First-principles data

Mg$_2$MnAu$_9$ in P4/mmm, neutral vacant Au site (site 1 of 4), 24-atom supercell by DFT (r2SCAN) → spin polarisation near the Fermi level -6.31 %, net spin moment of the cell 9.543 μB, largest spin moment on one atom 4.513 μB
HgSn$_3$SbAs(001) surface in P2$_1$/m, 8.9 Å thick by PET-OMat-S (machine-learned potential) → surface energy 0.23 J/m2
GdScGe(100) surface in I4/mmm, 4.2 Å thick by DFT-PBEsol → net magnetic moment 2.66 μB/atom
MgScRhIn$_3$ in Pmma by hybrid DFT (HSE06) → density of states within about 0.4 eV of the Fermi level 0.224 states/eV per atom
MgCd2SSe2 in P3m1 by DFT (LDA) → calculated gap between filled and empty levels 0.085 eV
Mg$_3$Y$_3$CuGe$_2$ in P-62m by hybrid DFT (HSE06) → calculated band gap 0.00 eV
Zr$_3$SSe$_5$ in P31m, sheet, 2 ML by HSE06+D3 → calculated band gap 1.23 eV
TaAlCu$_4$ in F-43m by vdW-DF3-opt1 → density of states within about 0.4 eV of the Fermi level 0.717 states/eV per atom
Ti$_5$Si$_3$ in P6$_3$/mcm, Zn dopant on a Si site, 1/18 substitution by r2SCAN+rVV10 → substitution energy 1.89 eV
YScRhPt in P4mm by PET-OMAD-S (machine-learned potential) → shear modulus (Hill average) 38.97 GPa, Young's modulus (Hill average) 105.8 GPa, elastic constant C11 160.5 GPa, elastic constant C12 100.4 GPa, elastic constant C13 105.0 GPa, elastic constant C33 177.6 GPa
Y$_2$InP in R-3m by SevenNet-0 (machine-learned potential) → lowest optical phonon at the zone centre (negative if imaginary) 87.72 cm⁻¹
HfCoNi$_4$ in F-43m, neutral vacant Co site, 24-atom supercell by DFT-PBEsol → density of states within about 0.4 eV of the Fermi level 1.207 states/eV per atom, spin polarisation near the Fermi level -38.90 %, net spin moment of the cell 6.374 μB, largest spin moment on one atom 1.541 μB
HPb2PF10 in P-1, O substituting for F (site 3 of 5), 10% O by DFT (LDA) → calculated widest gap near the Fermi level 3.381 eV, calculated gap between filled and empty levels 0.000 eV
CsRbMgSn in Amm2, neutral Mg antisite on the Sn site (site 1 of 2), 32-atom supercell by DD-r2SCANH (remark: doubtful) → calculated widest gap near the Fermi level 0.667 eV, calculated gap between filled and empty levels 0.667 eV
Ba$_4$Cu$_3$ in C2/m by DFT-PBEsol → elastic Debye temperature 133.9 K
TaNb$_{14}$Sb in P4/mmm, neutral vacant Nb site (site 5 of 5), relative to the pure elements, supercell of 32 atoms by AM05 (remark: doubtful: it includes the strain energy of another functional's geometry) → formation energy 3.07 eV
HfAuIn(110) surface in I4/mmm, 4.8 Å thick by SOGGA (remark: doubtful: it includes the strain energy of another functional's geometry) → surface energy 1.35 J/m2
Al$_2$NP(010) surface in Cm, 6.9 Å thick by MACE-MPA-0+D3(BJ) (machine-learned potential) → surface energy 1.34 J/m2
Sr3In4Ge2 in C2/m, (010) surface, 9.2 Å film by WC → density of states within about 0.2 eV of the Fermi level 0.493 states/eV per atom
Mg$_5$ZnO$_6$ in R32, P dopant on an O site (site 1 of 3), 1/24 substitution by DFT-PBEsol → substitution energy 8.44 eV
Sc$_4$Rh$_2$NiGa(10-10) surface in R-3m, 5.2 Å thick by optB88-vdW → density of states within about 0.2 eV of the Fermi level 0.815 states/eV per atom
Y$_9$In$_3$N$_2$ in P-3m1, Cl dopant on a N site, 1/4 substitution by DFT-PBEsol → density of states within about 0.4 eV of the Fermi level 0.702 states/eV per atom
Mg3Y3CuZnGa in P3, neutral Mg vacancy, 27-atom cell by HISS → density of states within about 0.4 eV of the Fermi level 0.562 states/eV per atom
BaCu$_2$GaSe$_4$ in I-42m, neutral Ga antisite on the Cu site, 32-atom supercell by HISS → density of states within about 0.4 eV of the Fermi level 0.181 states/eV per atom